DFT results

Formula; Symmetry; Functional; BR (300 K, PBEsol) [GPa]
LiSi2P3; Imm2; PBEsol, Reuss's bound at 300 K; 65
Y2ScTc; Pnma; PBEsol, Reuss's bound at 300 K; 63
AgLaO2 (silver lanthanum oxide); R-3m; PBEsol, Reuss's bound at 300 K; 99
beta-PbLi; -; PBEsol, Reuss's bound at 300 K; 32.3
hafnon (HfSiO4); -; PBEsol, Reuss's bound at 300 K; 220
intermetallic Yb2NiAg2Zn4; Cm; PBEsol, Reuss's bound at 300 K; 82
In3HgSb3Te; R3m; PBEsol, Reuss's bound at 300 K; 41.1
Zr3Nb6Ge2C7; R-3m; PBEsol, Reuss's bound at 300 K; 224.5
VNiP (vanadium nickel phosphide); P-62m; PBEsol, Reuss's bound at 300 K; 223.9
RbLiS (rubidium lithium sulfide); P4/nmm; PBEsol, Reuss's bound at 300 K; 23
TmTl3; Pm-3m; PBEsol, Reuss's bound at 300 K; 52
Ta2CrB2; P4/mbm; PBEsol, Reuss's bound at 300 K; 289